DFT-PBEsol predicts that MoV3O8 (C2/m) has an average volume per atom of 10.0 A^3/atom.
DFT-HSE06 predicts that monoclinic Zr4N4SO (Cm) (using the Ti4N4SO cell parameters) (remark: doubtful: a control may not isolate what it is meant to, or may not be quite as described) has a calculated band gap of 3.14 eV.
AM05 gives fluorite-type Sn2Pt an elastic stiffness constant C44 of 24.75 GPa.
PBE+D3(BJ) predicts that InVSe4 (Pmn21) (-0.8% biaxial strain in the (001) plane) has a first-shell V bond distance (max.) of 2.553 angstrom and an out-of-plane strain normal to (001) of 0.723 %.
DFT-PBEsol gives ScPb2TaO6 (Pmm2) (+0.5% biaxial strain in the (001) plane) a minimum optical phonon frequency ω_min at the Γ point (imaginary modes negative) of -91.05 cm-1, a one-third of the trace of the high-frequency dielectric tensor of 6.452 and a directionally averaged long-wavelength refractive index of 2.540. Measurements on unstrained ScPb2TaO6 (perovskite) find a refractive index of 2.589 (single crystal, at 457 nm, prism critical angle).
HSE06@PBE gives BAlN2 (P3m1) a calculated band gap of 5.53 eV.
DFT-PBE gives hexagonal TiGeC2 (P63mc) a formation enthalpy of 0.16 eV atom⁻¹.
DFT-PBE gives trigonal ZnCdO2 (P3m1) (biaxially strained by +1.5% in the (0001) plane) (remark: without LO-TO splitting) a highest-frequency Γ mode without LO–TO splitting of 496 cm-1.